First-principles data

r²SCAN gives the H interstitial (H_i) in rutile titanium dioxide (P42/mnm) (net charge +1 e) (remark: such values missed their lab check, which had only other elements) a Ti 2p initial-state CLS (binding-energy scale, perfect-crystal reference) of one atom at a distance of 2.4 Å from the defect centre of -0.19 eV, an initial-state E_B(defective) − E_B(pristine) for Ti 2p, averaged over 2 atoms 2.5 Å from the defect center of -0.06 eV, a Ti 2p initial-state CLS (binding-energy scale, perfect-crystal reference) of one atom at a distance of 2.6 Å from the defect centre of -0.08 eV and an initial-state E_B(defective) − E_B(pristine) for Ti 2p, averaged over 2 atoms 3.1 Å from the defect center of -0.03 eV.